Computed values

gas-phase dissociative electron attachment e⁻ + GaMe(OiPr) → Ga(OiPr) + CH3⁻ | r2SCAN-D4//ωB97X-D3(BJ) (remark: not checked against measurements) | minimum energy thermochemically required for the reaction at 0 K: 1.04 eV
dissociative electron attachment to gas-phase MoH₄ yielding H⁻ and MoH₃ | PBE0-D3(BJ)//ωB97X-D3(BJ) (remark: not checked against measurements) | minimum energy thermochemically required for the reaction at 0 K: 1.77 eV
the reaction Rh(cyclo[CCHCHCHCH])(C2H4)2* → Rh(C2H4)2* + cyclo[CCHCHCHCH]* on Rh(111) | harmonic transition-state theory on optB88-vdW//rev-vdW-DF2 (remark: the same calculation in rev-vdW-DF2 missed its lab check on barriers; the saddle has no imaginary mode on a rigid slab) | log10 k_fwd (s⁻¹) at 200 °C: 7.9 | log10 k_fwd (s⁻¹) at 300 °C: 8.8 | log10 k_fwd (s⁻¹) at 400 °C: 9.4 | log10 of the reverse rate constant in s⁻¹ at 300 °C, per site at unit coverages: 12.2
one Hf atom on free-standing pristine monolayer 1H-TaS2, where it lands | rev-vdW-DF2 | QTAIM charge of Hf: 1.58 e | atomic moment of hafnium by Hirshfeld analysis: 0.00 Bohr magnetons | net spin magnetization: 0 Bohr magnetons | minimum Hf–S separation: 2.32 angstrom | minimum Hf–Ta separation: 3.09 angstrom
zinc-blende AlP (F-43m), Zr on Al's site | HSE06 (remark: less sure for a partly filled d or f shell; this method missed its lab check) | transition level ε(1+/0) measured from the VBM: 1.83 eV | transition level ε(1+/0) measured down from the CBM: 0.45 eV
low-density a-InGaZnO₄ model with ρ = 5.53 g·cm⁻³, In atom (neighbours O at 2.11, 2.16, 2.18, 2.20, 2.26 and 2.31 Å; nearest metal Ga at 3.18 Å), pristine, quenched model 3 | HSE06 ΔSCF on r2SCAN geometries (remark: not checked against measurements; a learned potential made the glass) | ΔEB(In 3d) with respect to the pristine-film In average: 0.03 eV
ReI₃⁺ formation from gas-phase ReI₄ (e⁻ + ReI₄ → ReI₃⁺ + I + 2e⁻) | CCSD(T)//ωB97X-D3(BJ) (remark: not checked against measurements) | minimum energy thermochemically required for the reaction at 0 K: 9.68 eV
monoclinic ScAl₇N₈ (Cm, no. 8), Ti interstitial defect (Tiᵢ), ordered phase of the alloy | HSE06 (remark: a lower state may be missing; less sure for a partly filled d or f shell; the host's gap may be too narrow; this method missed its lab check) | transition level ε(1+/0) measured from the VBM: 4.69 eV | transition level ε(1+/0) measured down from the CBM: 0.69 eV
hydroxylated α-Al₂O₃(0001) with a bridging OH density of 15.3 nm⁻², band of the bend of OH bonded to two Al and Hf (mixed with the symmetric Hf-O stretch of O bonded to two Al and Hf; the 2nd highest in wavenumber of 3 such; 2 modes per cell) at the reacting site after the step O-H* + O-HfCl3* → (O)2HfCl2* + HCl (earlier: HfCl4 binds at O-H and loses Cl as HCl), 1.4 nm² supercell | PBEsol (remark: not checked against measurements; the product may have lower forms; rough, from few k-points) | infrared band strength per cell, summed over the two in-plane axes: 240 km/mol
wurtzite AlN with Ca on 12.5% of the cation sites and Ge on 12.5% of the cation sites, stress-free, one quasi-random Al36Ca6Ge6N48 cell, uniform polarization reversal through the layered hexagonal structure | r2SCAN (remark: the same calculation in r2SCAN+rVV10 missed its lab check; real films switch at far lower fields) | intrinsic switching field from the maximum slope of the energy path, forward: 35.7 MV/cm | intrinsic switching field from the maximum slope of the energy path, backward: 34.0 MV/cm
gaseous MoCl3(NCMe)2, name: bis(acetonitrile)trichloromolybdenum | binary-encounter-Bethe (BEB) theory on Hartree-Fock orbitals with an ωB97M-V threshold (remark: not checked against measurements; Hartree-Fock's electronic state may differ from DFT's) | total ionization cross section at an incident electron energy of 50 eV: 25.8 Å² | total ionization cross section at an incident electron energy of 70 eV: 27.2 Å² | total ionization cross section at an incident electron energy of 100 eV: 26.3 Å² | total ionization cross section at an incident electron energy of 200 eV: 20.7 Å² | total ionization cross section at an incident electron energy of 500 eV: 12.1 Å² | total ionization cross section at an incident electron energy of 1000 eV: 7.33 Å²
gaseous NiBr, name: nickel monobromide | binary-encounter-Bethe (BEB) theory on Hartree-Fock orbitals with an ωB97M-V threshold (remark: not checked against measurements; Hartree-Fock's electronic state may differ from DFT's) | peak electron-impact TICS: 7.90 Å² | incident electron energy at maximum ionization cross section: 72 eV